We ran DFT-r2SCAN on Nb2W3Al (space group R-3m) (on the lattice of Nb2V3Al) (remark: doubtful) and found that its orientationally averaged unscreened plasma frequency is 4.686 eV and its ω_p ∥ c is 4.255 eV.

We ran DFT-PBEsol on ScInAl2N4 (space group P-4m2) (at 15 GPa) and found that its frequency of the lowest Γ-point optical mode (negative values denote imaginary frequencies) is 106.9 cm⁻¹, its direction-averaged lattice contribution to the thermal conductivity at 300 K is 55.86 W m-1 K-1, its phonon thermal conductivity perpendicular to the c-axis at 300 K is 75.09 W m-1 K-1, its phonon thermal conductivity along the c-axis at 300 K is 17.40 W m-1 K-1 and its orientation-averaged phonon thermal conductivity at 300 K for isotopically pure material is 56.04 W m-1 K-1.